Computed values

## hexagonal ScTi3 (space group P6_3/mmc)
DFT (r2SCAN) results
ω_p: 3.05 eV
RMS Fermi velocity: 2.77 ×10⁵ m/s
product of electrical resistivity ρ and carrier mean free path λ: 16.1 ×10⁻¹⁶ Ω m²
ω_p,min: 2.76 eV
largest intraband plasma frequency: 3.19 eV
ρ_0λ along the best axis: 15.5 ×10⁻¹⁶ Ω m²

## hexagonal Ta3SnB2 (space group P6_3/mmc)
DFT (r2SCAN) results
bare intraband plasma frequency ħω_p: 4.42 eV
smallest eigenvalue of the unscreened plasma frequency tensor: 3.64 eV
ħω of the lowest plasmon: 20.43 eV
α_s (opaque sample): 46 %
fraction of daylight transmitted by a 10-nm-thick film: 23 %
hyperbolic spectral bandwidth Δ(ħω): 0.00 eV

## monoclinic Sc3Nb2WC6 (space group C2/m)
DFT (r2SCAN) results
n(Sc 3d) per atom summed over filled states: 1.8
n(Nb 4d) per atom summed over filled states: 3.8
n(W 5d) per atom summed over filled states: 4.4
n(C 2p) per atom summed over filled states: 3.3
normalized first moment of the occupied C 2p projected density of states about E_F: -3.32 eV

## monoclinic Rb3BaBi(P2O7)2 (space group P2_1)
r2SCAN+SOC results
spin splitting of the valence band: 0.00 meV
SOC-induced conduction-band spin splitting: 76 meV
spin-splitting parameter α of the conduction band: 0.25 eV Å

## monoclinic Ag2HgGeSe3S (space group Cm)
r2SCAN+rVV10 shifted to the HSE06 gap results
refractive index n_b at 589 nm: 3.02
index of refraction at 589 nm approximately perpendicular to the bc-plane: 3.10
refractive index at 4° from [001] at a wavelength of 589 nm: 3.36

## tetragonal Fr3Sn2Br7 (space group I4/mmm)
r2SCAN+rVV10 results
minimum tin–bromine bond distance d_min: 2.89 angstrom
minimum francium–bromine bond distance d_min: 3.63 angstrom

## orthorhombic MgNb5Ru6 (space group Immm)
DFT (r2SCAN) results
spectral reflectance R(λ) at 450 nm: 60 %
spectral reflectance R(λ) at 550 nm: 59 %
spectral reflectance R(λ) at 633 nm: 58 %
spectral reflectance R(λ) at 650 nm: 58 %

## tetragonal LaRhGeF (space group P4/nmm)
DFT (r2SCAN) results
ε_2^inter(0.5 eV): 0.41
ε_2^inter(0.75 eV): 10
ε_2^inter(1 eV): 15
ε_2^inter(1.25 eV): 14
ε_2^inter(1.5 eV): 13
ε_2^inter(2 eV): 16

## orthorhombic NbV2Si6 (space group C222)
DFT (r2SCAN) results
ε_2^inter(3 eV): 18
ε_2^inter(5 eV): 24

## tetragonal MgRhGa (space group I4mm)
DFT (r2SCAN) results
ε_2^inter(3 eV): 14
ε_2^inter(5 eV): 8.5

## rhombohedral La8AsSe4S3 (space group R-3m)
r2SCAN+rVV10 results
second-order elastic constant C11: 131 GPa
second-order elastic constant C12: 42.3 GPa
second-order elastic constant C13: 61.7 GPa
second-order elastic constant C33: 110 GPa
second-order elastic constant C44: 63.9 GPa
second-order elastic constant C14: -28.3 GPa

## Ra2MgNpO6 (space group Fm-3m)
DFT (r2SCAN) results
net magnetic moment μ: 0.0 μ_B/atom

## orthorhombic Sc5Ge2Bi2 (space group Cmce)
DFT (r2SCAN) results
ε_2^inter(0.5 eV): 24
ε_2^inter(0.75 eV): 22
ε_2^inter(1 eV): 22
ε_2^inter(1.25 eV): 21
ε_2^inter(1.5 eV): 20
ε_2^inter(2 eV): 16

## orthorhombic Ra2SrF6 (space group Immm)
r2SCAN shifted to the HSE06 gap results
direct-transition absorption onset at α = 1 × 10⁴ cm⁻¹: 8.24 eV
calculated onset–gap separation (E_onset − E_gap): 0.26 eV
direct-transition absorption onset at α = 10 × 10⁴ cm⁻¹: 8.91 eV
direct contribution to the absorption coefficient at 589 nm: 0.00 per μm
theoretical maximum power conversion efficiency of a 0.5 μm thick solar cell from direct absorption: 0.0 %

## tetragonal Mg2Pt9Zn (space group P4/mmm)
DFT (r2SCAN) results
ε_2^inter(0.5 eV): 50
ε_2^inter(0.75 eV): 36
ε_2^inter(1 eV): 38
ε_2^inter(1.25 eV): 38
ε_2^inter(1.5 eV): 31
ε_2^inter(2 eV): 24

## Ti4Ru7Sb6 (space group Im-3m)
DFT (r2SCAN) results
ε_2^inter(0.5 eV): 32
ε_2^inter(0.75 eV): 43
ε_2^inter(1 eV): 24
ε_2^inter(1.25 eV): 26
ε_2^inter(1.5 eV): 35
ε_2^inter(2 eV): 26

## tetragonal Ba5AgIn2 (space group I4/mcm)
DFT (r2SCAN) results
n(In 5p) per atom summed over filled states: 3.2
normalized first moment of the occupied In 5p projected density of states about E_F: -0.92 eV

## AcPd3Au2 (space group P6/mmm)
DFT (r2SCAN) results
L* (CIELAB colour): 80
CIE 1976 a* coordinate: 0.00
colour coordinate b*: 3
CIELAB chroma C*: 3

## monoclinic Pd2VSe4 (space group C2/m)
DFT (r2SCAN) results
remark: elastically unstable
mass per unit volume: 7.08 g/cc

## AlVO3 (space group P-1)
r2SCAN+U shifted to the HSE06 gap results
refractive index at 53° from [001] at a wavelength of 589 nm: 2.00
refractive index at 39° from [001] at a wavelength of 589 nm: 2.05
refractive index for 589 nm light polarised at an angle of 28° to the b-axis: 2.17

## orthorhombic Bi2MnIrO8 (space group Cmmm)
r2SCAN+U results
n(Bi 6s) per atom summed over filled states: 1.4
normalized first moment of the occupied Bi 6s projected density of states about E_F: -9.34 eV
n(Bi 6p) per atom summed over filled states: 1.1
normalized first moment of the occupied Bi 6p projected density of states about E_F: -5.50 eV
n(Mn 3d) per atom summed over filled states: 4.9
normalized first moment of the occupied Mn 3d projected density of states about E_F: -3.98 eV

## monoclinic MgTi5 (space group Cm)
DFT (r2SCAN) results
ω_p: 1.47 eV
RMS Fermi velocity: 1.26 ×10⁵ m/s
product of electrical resistivity ρ and carrier mean free path λ: 31.4 ×10⁻¹⁶ Ω m²
ω_p,min: 0.87 eV
largest intraband plasma frequency: 1.71 eV
ρ_0λ along the best axis: 24.3 ×10⁻¹⁶ Ω m²

## orthorhombic CsCaInO3 (space group Cmcm)
DFT (r2SCAN) results
electron effective mass along b: 0.36 mₑ
conduction-band effective mass along c: 0.42 mₑ
electron mass parallel to the a-axis: 0.46 mₑ

## rhombohedral K2Cd(TeO3)2 (space group R-3m)
r2SCAN shifted to the HSE06 gap results
zero-frequency electronic refractive index: 1.84
optical dielectric constant: 3.40
optical constant n at 589 nm: 1.89
long-wavelength refractive-index anisotropy: 0.158
birefringence (λ = 589 nm): 0.178
reciprocal dispersive power: 28